Simulation summary

We ran PET-OMat-S (machine-learned potential) on Co2Si2TaTi [P21/m, #11] and found that its shear modulus (Hill average) is 105.8 GPa and its Young's modulus (Hill average) is 269.2 GPa.
We ran PET-OMat-S (machine-learned potential) on Mg3Hg3S5Se [P3m1] and found that its shear modulus (Hill average) is 17.27 GPa, its Young's modulus (Hill average) is 46.53 GPa, its elastic constant C11 is 75.06 GPa, its elastic constant C12 is 42.45 GPa, its elastic constant C13 is 34.27 GPa and its elastic constant C33 is 83.65 GPa.
We ran PET-MAD-S 1.6+D3(BJ) (machine-learned potential) on In4SSe2Te [R3m, #160] and found that its shear modulus (Hill average) is 15.38 GPa, its Young's modulus (Hill average) is 39.21 GPa, its elastic constant C11 is 66.91 GPa, its elastic constant C12 is 22.49 GPa, its elastic constant C13 is 13.70 GPa and its elastic constant C33 is 39.28 GPa.
When hexagonal BiNa3 [P63/mmc, #194] is calculated with PBE (remark: doubtful), the shear modulus (Hill average) is 10.24 GPa, the Young's modulus (Hill average) is 25.73 GPa, the elastic constant C11 is 35.13 GPa, the elastic constant C12 is 14.39 GPa, the elastic constant C13 is 4.37 GPa and the elastic constant C33 is 42.17 GPa.
We ran PET-OMat-S (machine-learned potential) on SiC [P-6m2] and found that its shear modulus (Hill average) is 188.2 GPa, its Young's modulus (Hill average) is 419.3 GPa, its elastic constant C11 is 518.8 GPa, its elastic constant C12 is 146.6 GPa, its elastic constant C13 is -138.3 GPa and its elastic constant C33 is 853.4 GPa. When SiC (4-layer polytype, P63mc) is measured, the Young's modulus is 405 GPa (ceramic, mixed 4H/6H, powder with 3.36 wt% O, 3.15 g/cm3). When SiC (phase not stated) is measured, the shear modulus is 190 GPa (typical value).
We ran MACE-MPA-0 (machine-learned potential) on Mn6CuAl [P4/mmm] and found that its shear modulus (Hill average) is 60.75 GPa, its Young's modulus (Hill average) is 154.8 GPa, its elastic constant C11 is 153.8 GPa, its elastic constant C12 is 95.30 GPa, its elastic constant C13 is 96.04 GPa and its elastic constant C33 is 146.1 GPa.
We ran PET-OMAD-S (machine-learned potential) on As3GaIn4N8 [P3m1, #156] and found that its shear modulus (Hill average) is 25.57 GPa, its Young's modulus (Hill average) is 71.77 GPa, its elastic constant C11 is 169.0 GPa, its elastic constant C12 is 144.4 GPa, its elastic constant C13 is 74.51 GPa and its elastic constant C33 is 194.5 GPa.
When Sc2GaAlS6 [Cm] is calculated with SevenNet-l3i5+D3(BJ) (machine-learned potential), the shear modulus (Hill average) is 28.83 GPa, the Young's modulus (Hill average) is 75.69 GPa, the Poisson's ratio (Hill average) is 0.313, the longitudinal speed of sound in a polycrystal is 5.763 km/s, the transverse speed of sound in a polycrystal is 3.008 km/s and the elastic Debye temperature is 370.7 K.